DFT results

GGA-PBEsol gives InGa2P3 (I-4m2) a volume per atom of 22 Å³ per atom.
GGA-PBEsol gives ordered Ge0.75Si0.25 (R3m) (shear strain of +2.4% between the [0001] and [11-20] directions) a lowest optical-branch frequency at the BZ center (negative for an imaginary mode) of 64.39 1/cm.
GGA-PBEsol gives Ga4AlBP6 (Cm) an electron band mass of 0.34 m₀.
SevenNet-0+D3(BJ) (machine-learned potential) gives YAlO3 (Imma) a bulk modulus B of 191 GPa. In experiments on YAlO3 (Pnma), the bulk modulus is 192 GPa.
PET-MAD-S 1.6 (machine-learned potential) predicts that wurtzite CdTe has a bulk modulus B of 38 GPa. Experimentally, CdTe (phase not stated) has a bulk modulus of 42.4 GPa (298 K, adiabatic, from measured elastic constants).
PBE+U gives BaSr2V3O9 (C2221) a net magnetic moment μ of 0.2 Bohr magnetons per atom.
PBE+D3(BJ) predicts that ordered W0.5Mo0.5Se2 (P-6m2) (biaxial ε∥ = -1.6%, (0001) plane) (remark: without LO-TO splitting) has a highest Γ-point phonon frequency of 352 1/cm.
LDA gives ordered Al0.5Ga0.5BAs2 (P-42m) (constrained to the AlGaB2P4 lattice) (remark: without LO-TO splitting) a highest Γ-point phonon frequency of 698 1/cm.
LDA gives ordered Li3OCl0.5Br0.5 (P4/mmm) (remark: doubtful) a hole effective mass (harmonic mean over directions) of 1.040 m₀.
GGA-PBE gives TaMoPt4Si6 (Pm) (uniaxially strained by +1.6% along [001]) an a-axis lattice constant of 5.523 Å, a lattice constant b of 3.528 Å, a cell length c of 9.441 Å, a theoretical density of 11.06 g cm⁻³, a mean nearest-neighbour (NN) spacing of 2.466 Å and a shortest Ta–neighbor distance in the first coordination shell of 2.588 Å.
r²SCAN predicts that CaCr2F8 (I422) has a largest on-site spin moment of 2.910 μB.
GGA-PBEsol gives ScIn3O6 (R3) (biaxial ε∥ = -1.5%, (0001) plane) a ΔE vs. the undeformed cell of 5.866 meV/atom and an avg. in-plane stress (+ = tension) of -4.822 GPa.
PET-OMat-S (machine-learned potential) gives MoAl3 (I4/mmm) an elastic stiffness constant C11 of 128.1 GPa, an elastic stiffness constant C12 of 177.8 GPa, an elastic stiffness constant C13 of 84.20 GPa, an elastic stiffness constant C33 of 245.5 GPa and an elastic stiffness constant C44 of 84.29 GPa.
GGA-PBEsol predicts that Mg2Zn3O5 (Imm2) (-1.5% biaxial strain in the (010) plane) has a volume per atom of 12 Å³ per atom.
r²SCAN predicts that ordered Ga0.5In0.5Sb (P3m1) (biaxial ε∥ = +2%, (0001) plane) has a theoretical E_gap of 0.0 eV. Experiment gives unstrained Ga0.5In0.5Sb (alloy, F-43m) a band gap of 0.34 eV.
MS2 gives an isolated sheet of GaTe a valence band maximum below the vacuum level of 5.5 eV.
r²SCAN gives FeVO3 (R3c) (biaxial ε∥ = +1.5%, (0001) plane) an a-axis lattice constant of 5.124 Å, a cell length c of 13.38 Å, a theoretical density of 5.068 g cm⁻³, a mean nearest-neighbour (NN) spacing of 1.960 Å, a shortest Fe–neighbor distance in the first coordination shell of 2.003 Å and a distance from Fe to its farthest first-shell neighbor of 2.175 Å.
GGA-PBE gives an isolated sheet of PtSe2 (isotropic in-plane strain of +1%) an electron affinity (EA) of 4.4 eV.
r2SCAN+rVV10 gives Ge2SbBiS5 (P3m1) a volume per atom of 23 Å³ per atom.
MACE-MPA-0 (machine-learned potential) gives Li2PbTa2O7 (I4/mmm) (remark: without LO-TO splitting) a highest Γ-point phonon frequency of 758 1/cm.
GGA-PBEsol gives HgZnSeTe (P3m1) (+1.5% biaxial strain in the (11-20) plane) a lowest optical-branch frequency at the BZ center (negative for an imaginary mode) of 31.88 1/cm.
LDA predicts that Ti2PdAu (Pmm2) (remark: doubtful: it includes the strain energy of another functional's geometry) has an E_form of -0.5 eV/atom.
r²SCAN predicts that CoWP (Pnma) (uniaxially strained by +1% along [010]) has an a-axis lattice constant of 5.731 Å, a lattice constant b of 3.766 Å, a cell length c of 6.676 Å, a theoretical density of 12.62 g cm⁻³, a mean nearest-neighbour (NN) spacing of 2.226 Å and a shortest Co–neighbor distance in the first coordination shell of 2.162 Å.
GGA-PBEsol predicts that LiF (Fm-3m) has a static dielectric constant ε0 of 9. Experimentally, it has a static permittivity of 9.27 (293 K, at 1 MHz).
EAM (force field) gives Fe2PtNi (R-3m) (remark: without LO-TO splitting) a highest Γ-point phonon frequency of 278 1/cm.
GFN1-xTB (tight binding) predicts that WS2 (P63/mmc) (biaxial ε∥ = -2.4%, (0001) plane) has a lowest optical-branch frequency at the BZ center (negative for an imaginary mode) of 23.90 1/cm.
PET-OMAD-S (machine-learned potential) gives ZrSiO4 (I41/amd) (biaxial ε∥ = +1.5%, (100) plane) a ΔE vs. the undeformed cell of 7.484 meV/atom and an avg. in-plane stress (+ = tension) of 7.098 GPa.
GGA-PBE gives ordered Cd0.4Zn0.6Se0.8Te0.2 (Imm2) (biaxial ε∥ = +3%, (001) plane) an electron band mass of 0.06 m₀.
rVV10 gives ordered W0.25Mo0.75O3 (Pm) a hole effective mass (harmonic mean over directions) of 1.770 m₀.
PET-MAD-S 1.6 (machine-learned potential) predicts that AuSbBiBr (P3m1) (at a pressure of 2 GPa) has a volume per atom of 27 Å³ per atom.
r²SCAN predicts that Ga3As2Sb (Cm) (constrained to the In3As2Sb lattice) has a theoretical E_gap of 0.0 eV.
GGA-PBEsol predicts that LaZn (Pm-3m) has a bulk modulus B of 53 GPa.